{"formula": "a 6-atom Re cluster on α-cristobalite SiO2(101) with 4.9 single silanols per nm²", "case": "unreacted with the surface", "xc": "r²SCAN+rVV10", "remark": "this method missed its lab check; may include a change of the surface itself; rests on an intact structure that is metastable against reacting with the surface", "energy of the heaped or upright form less the flat-lying form [eV]": -4.41}
{"formula": "amorphous In-Ga oxide (In:Ga = 1:2)", "case": "O atom (bonded to 1 In and 2 Ga; 2.94 Å from the defect) at interstitial H (charge -1; as H on metal; nearest metals In at 1.8 Å, In at 1.9 Å, Ga at 2.6 Å, Ga at 3.0 Å and Ga at 3.1 Å)", "xc": "r²SCAN", "remark": "not checked against measurements; a learned potential made the glass; usually not the lowest form at this charge; includes a lasting rearrangement of the glass; without the cell's charged background, about 0.2 eV higher per unit of positive charge; with the core hole its sign may differ", "initial-state O 1s binding-energy shift (relative to its element's mean in the defect-free film) [eV]": 0.00, "initial-state O 1s binding-energy shift (relative to the same atom without the defect) [eV]": -0.01}
{"formula": "initially bare monoclinic HfO2(-111), then modified (added HF: 0.8 per nm²)", "case": "recoil ejection of Hf from the surface, kick along the outward normal to the Hf atom, which has 6 Hf-O and 1 Hf-F bonds to the surface and lies 1.71 Å below the highest atom, 1.31 nm² cell at 0 K", "xc": "r²SCAN", "remark": "not checked against measurements", "frozen-atom removal energy (to take neutral Hf far away with every atom frozen) [eV]": 26.09}
{"formula": "gaseous TeOBr", "case": "name: bromooxotellurium", "xc": "binary-encounter-Bethe (BEB) theory on G0W0 levels//ωB97X-D3(BJ)", "remark": "not checked against measurements", "total electron-impact ionization cross section at 70 eV [Å²]": 10.5, "total electron-impact ionization cross section at 100 eV [Å²]": 9.99, "total electron-impact ionization cross section at 200 eV [Å²]": 7.69, "total electron-impact ionization cross section at 500 eV [Å²]": 4.40, "total electron-impact ionization cross section at 1000 eV [Å²]": 2.64}
{"formula": "CH3CH2CH2* → CH3CH2CH* + H* elementary reaction on Si-terminated ZrSi2 ((021) facet, axes c < a < b)", "xc": "RPBE//rev-vdW-DF2", "activation barrier from the adsorbed reactant [eV]": 1.15}
{"formula": "SiCl4 on the Ni-terminated (100) surface of δ-Ni2Si (axes b < a < c) bearing 5.7 CO species per nm²", "case": "1.05 nm² cell", "xc": "optB88-vdW//rev-vdW-DF2", "remark": "the same calculation in rev-vdW-DF2 missed its lab check on clean surfaces; it binds differently on the clean surface", "change in adsorption energy from the clean surface (positive if weaker) [eV]": 0.29}
{"formula": "polar o-ZrO2 co-doped on the cation sublattice with Al (6.25%) and W (3.12%)", "case": "stress-free, one quasi-random Zr29Al2WO64 cell, uniform polarization reversal through the tetragonal structure", "xc": "GGA-PBEsol", "remark": "the same calculation in r2SCAN+rVV10 missed its lab check; the tetragonal structure is distorted; real films switch at far lower fields", "intrinsic coercive field from the path's steepest slope (forward) [MV/cm]": 8.5, "intrinsic coercive field from the path's steepest slope (backward) [MV/cm]": 6.6}
{"formula": "non-crystalline Al2O3 on top of a single MoS2 monolayer", "case": "S atom (bonded to 3 Mo at 2.35 to 2.36 Å; 3.1 Å from the defect's centre; 1.5 Å into the monolayer MoS2 from the other interface) at an S vacancy (charge 0; 1.6 Å into the monolayer MoS2 from the interface) in a stack", "xc": "r²SCAN ΔSCF on HSE06+D3(BJ) geometries", "remark": "atoms' shifts narrowly missed their lab check; one small model of the interface", "core-level S 2p binding-energy shift (relative to the mean line inside the monolayer MoS2 without the defect) [eV]": 0.04}
{"formula": "HfZrO4", "sg": "Pc", "case": "C on O's site next to W on Hf's site, polar orthorhombic phase, Hf and Zr in alternate (001) planes, charge +1, spin 1/2, on the O site with 2 Hf and 1 Zr at a mean 2.11 Å, about C1 symmetry, nucleus: W with 1 C at 1.85 Å and 6 O at 1.99 to 2.28 Å, part of the defect, 1.85 Å from the atom with the most spin", "xc": "r²SCAN on HSE06 geometries", "remark": "this charge is never the stable one", "net spin on the atom (in its Voronoi cell) [electrons]": 0.171}
{"formula": "amorphous Ga-Zn oxide (Ga:Zn = 1:5)", "case": "O atom (of a hydroxyl; neighbours Zn at 1.99 Å (which has 4 O), Zn at 2.03 Å (4 O), Zn at 2.31 Å (5 O); H at 0.966 Å; 0.97 Å from the defect) at an O vacancy holding two H (charge +2; as one H on metal and a hydroxyl; the missing O was bonded to 4 Zn; nearest metals Zn at 1.9 Å, Zn at 1.9 Å, Zn at 2.3 Å, Zn at 2.9 Å and Zn at 3.1 Å)", "xc": "r²SCAN", "remark": "such values missed their lab check; a learned potential made the glass", "quadrupole coupling C_Q of ¹⁷O [MHz]": -6.92, "field-gradient asymmetry η": 0.71}
{"formula": "clean rutile GeO2 (110) surface", "case": "ordered monolayer of the phosphonic acid C6H7O3P (R-PO(OH)2 → RPO3H* + H*, R = phenyl, H* on a surface anion), 4.2 molecules per nm², 3 per cell", "xc": "rev-vdW-DF2", "remark": "this kind of calculation missed its lab check; sensitive to the slab's thickness; such tilts were far too large; not every molecule is bonded to the surface; protons moved, so the layer isn't quite the equation's product", "mean tilt of the tails from the surface normal [degrees]": 21}
{"formula": "amorphous In-Ga-Zn oxide (In:Ga:Zn = 3:2:1)", "case": "Ga atom (bonded to 5 O; to 4 O without the defect; 2.98 Å from the defect) at interstitial H (charge -1; as a hydroxyl; nearest metals Ga at 2.4 Å, In at 2.7 Å, Ga at 2.8 Å, Ga at 3.0 Å and Ga at 3.0 Å)", "xc": "HSE06 on r²SCAN geometries", "remark": "such values missed their lab check; a learned potential made the glass; metals trap two of the electrons, and in HSE06 such forms are almost never as stable as charge +1", "quadrupole coupling C_Q of ⁷¹Ga [MHz]": 12.4}
{"formula": "the gas-phase reaction Hf(CH3)2Cp2 + SiCl(OSiH3)3 → Hf(CH3)2CpCl + Si(OSiH3)3(cyclo[CHCHCHCHCH])", "case": "second reactant: a molecular model of a chloride; surface modeled: silica", "xc": "PW6B95-D3(BJ)//ωB97X-D3(BJ)", "remark": "not checked against measurements", "transition-state enthalpy at 298 K (relative to the separated reactants, singlet path, step 2 of 2) [kJ/mol]": 130.6}
{"formula": "Sn-doped polar orthorhombic Hf0.5Zr0.5O2 (Pca2₁) with Sn on 6.25% of cation sites", "case": "(001) film at -2% biaxial strain, one quasi-random Hf15Zr15Sn2O64 cell, uniform polarization reversal with oxygen crossing the cation planes, through Pbcm", "xc": "GGA-PBEsol", "remark": "not checked against measurements", "energy of the reversed state relative to the start, with the dopants left in place [meV per formula unit]": 0.5, "spontaneous polarization (half the charge switched along c) [μC/cm²]": 66.8}
{"formula": "V_Ge center in the near-interface region of SiO2-on-Si0.5Ge0.5(001) with Si0.5Ge0.5 strained in plane to Si", "case": "3.7 Å into the Si0.5Ge0.5 from interface 1, at a site bonded to 1 Ge + 3 Si", "xc": "HSE", "remark": "one site in one model; this method missed its lab check; includes rebonding", "vertical level above valence band of Si0.5Ge0.5 (charge 0 to -1) [eV]": 0.88, "relaxation energy after the vertical transition (charge 0 to -1) [eV]": 0.30, "vertical level above valence band of Si0.5Ge0.5 (charge -1 to 0) [eV]": 0.22, "relaxation energy after the vertical transition (charge -1 to 0) [eV]": 0.36, "mass-weighted displacement ΔQ between the charge states (0/-1) [amu^½ Å]": 4.8}
{"formula": "bare Ag(111) surface", "case": "ordered monolayer of the sulfonic acid C8H18O3S (R-SO3H → RSO3* + ½ H2, R = octyl)", "xc": "optB88-vdW on rev-vdW-DF2 geometries", "remark": "not checked against measurements; a small difference, which magnifies errors", "reaction energy per added molecule (on going from 3.47 to 3.97 per nm², negative if favourable) [eV]": -2.3, "reaction energy per added molecule (on going from 3.97 to 4.63 per nm², negative if favourable) [eV]": -2.1}
{"formula": "H3O⁺-assisted cleavage of the Si–O bond by HF in water for the Si(OH)3-OSi(OSiH3)3 cluster model of SiO2", "case": "3 further explicit waters, etchant at 1 mol/L, its parts already together, associative path", "xc": "PBE0-D3(BJ)/SMD//B3LYP-D4", "remark": "this method missed its lab check", "Gibbs energy barrier at 25 °C (largest rise from the reactants or any minimum reached first) [kJ/mol]": 61.9, "log10 of the Eyring rate per bond in s⁻¹ (25 °C, 1 mol/L of preassociated etchant)": 1.9}
{"formula": "4H-SiC", "sg": "P63mc", "case": "Al on Si's site next to B on Si's site, in its lowest form at each charge", "xc": "HSE", "remark": "the pair may not be bound; its two charges lie on unlike sites or axes; not checked against measurements", "transition level above valence band (-1/-2) [eV]": 1.02, "pressure coefficient of the transition level's height above the valence band (-1/-2) [meV/GPa]": -15, "pressure coefficient of the transition level's depth below the conduction band (-1/-2) [meV/GPa]": 17}
{"formula": "ZrSiO4", "sg": "I41/amd", "case": "La on Zr's site next to a vacancy of O, charge -1", "xc": "r²SCAN", "remark": "such values missed their lab check", "initial-state O 1s binding-energy shift from the perfect crystal (mean over 3 atoms 3.4 Å from the defect's centre) [eV]": -0.42}
{"formula": "Si0.5Ge0.5(100), with OH on each dimer's Si and H on its Ge, on alternate sides of the row", "case": "etch step (*Ge)2(*GeH)Si(OH) + HF(g) + H2O(g) → (*Ge)2SiF(OH) + *GeH2 + H2O(g) (HF breaking the Si-Ge dimer bond, with H2O as the proton's relay), at the Si that starts bonded to O at 1.66, Ge at 2.39, Ge at 2.39 and Ge at 2.46 Å, whose 2.46 Å bond breaks, 1.22 nm² cell", "xc": "r²SCAN+rVV10", "remark": "its k-points omit Γ, so the gap may be too wide; one random arrangement of the alloy", "highest occupied level of the slab (before the step, relative to vacuum) [eV]": -4.72, "lowest unoccupied level of the slab (before the step, relative to vacuum) [eV]": -3.23, "highest occupied level of the slab (after the step, with any gaseous product gone, relative to vacuum) [eV]": -5.19, "lowest unoccupied level of the slab (after the step, with any gaseous product gone, relative to vacuum) [eV]": -3.69}
{"formula": "substitutional Cl on the O site in amorphous Ga-Zn-O (Ga:Zn = 2:1)", "case": "mean over sites", "xc": "HSE", "remark": "a learned potential made the glass; not checked against measurements; a lower hop is often missed; one hop doesn't show how mobile it is", "lowest single-hop barrier (charge +1, Cl moves to another place) [eV]": 1.75}
{"formula": "solid Ga2(NHtBu)2(NMe2)4", "case": "molecular crystal, space group P21/c, 2 formula units per primitive cell, hypothetical packing copied from the Al analogue", "xc": "rev-vdW-DF2", "mean Ga-N bond length [Å]": 1.950, "shortest intermolecular H-H contact [Å]": 2.11, "shortest intermolecular C-H contact [Å]": 2.80, "shortest intermolecular N-H contact [Å]": 2.92}
{"formula": "a-In-Ga-O (cation ratio In:Ga = 2:1)", "case": "O atom (neighbours Ga at 1.94 Å (which has 5 O), In at 2.13 Å (6 O), In at 2.23 Å (6 O), In at 2.27 Å (6 O)), defect-free, quenched sample 3", "xc": "HSE06 ΔSCF on r²SCAN geometries", "remark": "not checked against measurements; a learned potential made the glass", "core-level O 1s binding-energy shift (relative to its element's mean in the defect-free film) [eV]": 0.31}
{"formula": "bare α-Al2O3 (0001) substrate", "case": "surface O atom (bonded to 2 Al, and to B of the adsorbate; 0.3 Å above the adsorbate-free surface's top heavy atom) beside the adsorbed product of the step BCl3 → BCl2* + Cl*, coverage 0.73 per nm²", "xc": "HSE06 ΔSCF on r²SCAN+rVV10 geometries", "remark": "its lab check passed, but had no case like this; the product may have lower forms", "core-level O 1s binding energy (from the vacuum level of the adsorbate-free surface, calibrated to one measured line) [eV]": 538.56, "core-level O 1s binding-energy shift (relative to the substrate's own line) [eV]": 3.32}